First-principles data

formula  functional  remark  thermochemical threshold at 0 K [eV]
the gas-phase dissociative ionization e⁻ + HfF(NH2) → Hf(NH2) + F⁺ + 2 e⁻  r2SCAN-D4//ωB97X-D3(BJ)  not checked against measurements; the spin-orbit correction may lower a closed shell slightly too much  24.45